Simulation summary

NaLiZn2F6 (sodium lithium zinc fluoride) [C2/c, #15] was studied in r²SCAN, where its electron effective mass equals 0.67 mₑ.
FeCmO3 [Pnma] was studied in r2SCAN+U, where its electron effective mass equals 8.60 mₑ.
Within r²SCAN, NaBiCrMoO8 [I-4] is found to have an electron effective mass of 1.60 mₑ.
Tl3Ga9O2S13 [P-6, #174] was studied in r²SCAN, where its electron effective mass equals 1.10 mₑ.
C11H11F3N2O4S [P-1, #2] was studied in r2SCAN+rVV10, where its electron effective mass equals 24.00 mₑ.
Within r2SCAN+rVV10, PrSCl [P2_1/c, #14] is found to have an electron effective mass of 1.10 mₑ.
CrP5O15 [P2_1/m, #11] was studied in r2SCAN+U+rVV10, where its electron effective mass equals 8.20 mₑ.
CsGdBeS3 (cesium gadolinium beryllium sulfide) [Cmcm, #63] was studied in r2SCAN+rVV10, where its electron effective mass equals 0.86 mₑ.
AcGa(PO4)2 [P-3] was studied in r²SCAN, where its electron effective mass equals 0.46 mₑ.
Within r²SCAN, K2Li12Te7 (potassium lithium telluride) [P-3, #147] is found to have an electron effective mass of 0.95 mₑ.
Within r2SCAN+rVV10, C16H12N2S3 [P-1] is found to have an electron effective mass of 12.00 mₑ.
Within r²SCAN, Na2UTiSe4 [P2/m] is found to have an electron effective mass of 1.70 mₑ.
Within r²SCAN, K3Mo2O6F3 [P6_3/mmc, #194] is found to have an electron effective mass of 5.30 mₑ.
RaH2SiP4O14 [P-1, #2] was studied in r²SCAN, where its electron effective mass equals 0.52 mₑ.
C14H18Br2N2O2 [P2_1/c, #14] was studied in r2SCAN+rVV10, where its electron effective mass equals 1.80 mₑ.
Within r2SCAN+rVV10, KAuS [Cmcm] is found to have an electron effective mass of 0.46 mₑ.
Within r2SCAN+U, Cr2MoSiO6 [P1, #1] is found to have an electron effective mass of 3.70 mₑ.
Cs2NdTmSe4 (cesium neodymium thulium selenide) [P2/m, #10] was studied in r2SCAN+rVV10, where its electron effective mass equals 0.48 mₑ.
Within r2SCAN+rVV10, Na2SiSe4 [C2/m, #12] is found to have an electron effective mass of 0.60 mₑ.
Within r²SCAN, KRaGdWO6 [F-43m, #216] is found to have an electron effective mass of 0.61 mₑ.
LiReO2F4 [P-421m] was studied in r2SCAN+rVV10, where its electron effective mass equals 17.00 mₑ.
Within r²SCAN, Li2(NH3BH3)(BH4)2 [Pnma, #62] is found to have an electron effective mass of 1.60 mₑ.
Within r2SCAN+U+rVV10, Ag2MnSnBr6 [R-3] is found to have an electron effective mass of 1.30 mₑ.
Within r²SCAN, KCuPO4 [P21] is found to have an electron effective mass of 33.00 mₑ.